Calculated properties

Pnma SrZrO3(001) on Pm-3m FeCo(110) | r²SCAN+rVV10 (remark: it rests on a soft mode; an idealized interface; this method failed its lab check) | inverse interface capacitance with relaxed ions 0.0 m²/F | added equivalent oxide thickness with relaxed ions 0.0 Å
GaN channel with an a-Si0.7Sr0.3O1.24N0.31 dielectric | r²SCAN with hybrid band edges (remark: a learned potential made the glass; this method failed a lab check: barrier for electrons) | electron barrier 2.747 eV
RhSn/AlP(110) Schottky junction | r²SCAN with HSE06 band edges (remark: this method failed its lab check) | electron barrier 0.79 eV | hole barrier 1.47 eV
SrTiN2(001)/CaSe(100) stack | r²SCAN+rVV10 with HSE06 band edges | valence offset (film less substrate) 1.43 eV | conduction offset (film less substrate) 0.50 eV